First-principles data

Q: What does HSE06 give for substitutional Ta on the Hf site in ferroelectric orthorhombic HfO₂ (charge -2, spin 1/2, about C1 symmetry, nucleus: Hf with 7 O at 2.07 to 2.21 Å, 3.51 Å from the atom with the most spin) (remark: this charge is never the stable one; the electron may be partly the host's own)?
A: The atomic spin population (Voronoi partitioning) is 0.004 electrons and the integrated d spin density inside the atomic PAW sphere is 0.003 electrons.